Calculated properties

At the harmonic transition-state theory on optB88-vdW//rev-vdW-DF2 level, the reaction Ni(CH2CHCH2)2* → Ni(CH2CHCH2)(CH2CCH2)* + H* on Si-terminated NiSi2(111) precovered with 15.6 Ni per nm² (1.15 nm² cell) (remark: the same calculation in rev-vdW-DF2 missed its lab check on clean surfaces' barriers; may be too fast, as any rise to the separated fragments isn't counted) shows a log10 of the reaction probability per collision from the gas (300 °C) of 0.0.
According to harmonic transition-state theory on rev-vdW-DF2, IrCl3* → IrCl2* + Cl* on Ir(111) precovered with 7.8 Si/nm² (1.03 nm² cell) (remark: this method missed its lab check on clean surfaces' barriers; the surface itself rearranges; may be too fast, as any rise to the separated fragments isn't counted) has a log10 of the reaction probability per collision from the gas (300 °C) of 0.0.
According to harmonic transition-state theory on RPBE//rev-vdW-DF2, the reaction NiCp(NO)* → Ni(Cp)* + NO* on Al/Ni-terminated NiAl(110) precovered with 22.4 Ni per nm² (0.94 nm² cell) (remark: the surface itself rearranges; the layer rearranges into a higher form than its reference, and a lower one may exist; may be too fast, as any rise to the separated fragments isn't counted) has a log10 of the reaction probability per collision from the gas (300 °C) of 0.0.
According to harmonic transition-state theory on RPBE//rev-vdW-DF2, Co(CO)$_3$(NO)* → Co(CO)$_3$* + NO* on N(CH$_3$)$_2$-precovered (2.6 nm⁻²) Co/Si-terminated CoSi(100) (1.17 nm² cell) (remark: the layer rearranges into a higher form than its reference, and a lower one may exist; no saddle, as the path falls straight to the products; may be too fast, as any rise to the separated fragments isn't counted) has a log10 of the reaction probability per collision from the gas (300 °C, if the layer doesn't block it) of -7.7.
At the harmonic transition-state theory on r²SCAN+rVV10//rev-vdW-DF2 level, the reaction SiHCl3* → SiCl3* + H* on Ni-terminated δ-Ni2Si(100) (axes b < a < c) precovered with 22.9 Ni per nm² (1.05 nm² cell) (remark: the same calculation in rev-vdW-DF2 missed its lab check on clean surfaces' barriers; may include the slab's own magnetism; the saddle is mainly another motion than the bond's breaking; may be too fast, as any rise to the separated fragments isn't counted) shows a log10 of the reaction probability per collision from the gas (300 °C) of 0.0.
At the harmonic transition-state theory on rev-vdW-DF2 level, the reaction AlH3(N(CH3)3)* → AlH3* + N(CH3)3* on Al/Sc-terminated Al3Sc(111) precovered with 6.9 Cl per nm² (1.16 nm² cell) (remark: this method missed its lab check on clean surfaces' barriers; only an estimate, as no saddle converged; may be too fast, as any rise to the separated fragments isn't counted) shows a log10 of the reaction probability per collision from the gas (300 °C, if the layer doesn't block it) of -0.1.
At the harmonic transition-state theory on RPBE//rev-vdW-DF2 level, the reaction TaCl5* → TaCl4* + Cl* on Si-terminated TaSi2(10-12) precovered with 3.9 N(CH3)2 per nm² (1.53 nm² cell) (remark: the layer rearranges into a higher form than its reference, and a lower one may exist; the barrier may be far too high, as the top wasn't joined to the reactant; no saddle, as the path falls straight to the products; may be too fast, as any rise to the separated fragments isn't counted) shows a log10 of the reaction probability per collision from the gas (300 °C, if the layer doesn't block it) of -39.0.
According to harmonic transition-state theory on optB88-vdW//rev-vdW-DF2, the reaction Ni(iPr-dad)2* → Ni(iPr-dad)* + iPr-dad* on Ni/Si-terminated NiSi(111) precovered with 3.9 I per nm² (1.54 nm² cell, iPr-dad: 1,4-diisopropyl-1,4-diazabutadiene) (remark: the same calculation in rev-vdW-DF2 missed its lab check on clean surfaces' barriers; a lower path may have been missed; any barrier to entering the layer is left out; may be too fast, as any rise to the separated fragments isn't counted) has a log10 of the reaction probability per collision from the gas (300 °C, if the layer doesn't block it) of -1.0.
According to harmonic transition-state theory on optB88-vdW//rev-vdW-DF2, the reaction HCl* → Cl* + H* on Si-terminated NbSi2(10-12) precovered with 13.7 O per nm² (1.53 nm² cell) (remark: the same calculation in rev-vdW-DF2 missed its lab check on clean surfaces' barriers; the layer has a lower arrangement that the search missed; the surface itself rearranges; counts from the reactant's rearranged layer; the top may be too high, as its layer is in a higher form than the reactant's; may include a further rebuilding of the surface; a lower path, on which other bonds change too, may exist; any barrier to entering the layer is left out; no saddle, as the path falls straight to the products) has a log10 of the reaction probability per collision from the gas (300 °C, if the layer doesn't block it) of -0.4.
According to harmonic transition-state theory on RPBE//rev-vdW-DF2, the reaction Ru(acac)3* → Ru(acac)2* + acac* on Al-terminated RuAl(100) precovered with 4.3 C2H5 per nm² (1.61 nm² cell, acac: acetylacetonate) (remark: a lower path may have been missed; only an estimate, as no saddle converged; may be too fast, as any rise to the separated fragments isn't counted) has a log10 of the reaction probability per collision from the gas (300 °C, if the layer doesn't block it) of -66.8.
At the harmonic transition-state theory on rev-vdW-DF2 level, the surface reaction CH$_3$OH_ads → CH$_2$OH_ads + H_ads on Mo(110) with 5.3 × 10¹⁴ cm⁻² of preadsorbed Cl (1.12 nm² cell) (remark: this method missed its lab check on clean surfaces' barriers; the barrier may be too high, as the path starts above the reactants' lowest state; any barrier to entering the layer is left out) shows a log10 of the reaction probability per collision from the gas (300 °C, if the layer doesn't block it) of -5.9.
According to harmonic transition-state theory on RPBE//rev-vdW-DF2, the reaction AlH3(N(CH3)3)* → AlH2(N(CH3)3)* + H* on Rh(111) precovered with 1.3 hfac per nm² (1.57 nm² cell, hfac: hexafluoroacetylacetonate) (remark: may be too fast, as any rise to the separated fragments isn't counted) has a log10 of the reaction probability per collision from the gas (300 °C, if the layer doesn't block it) of 0.0.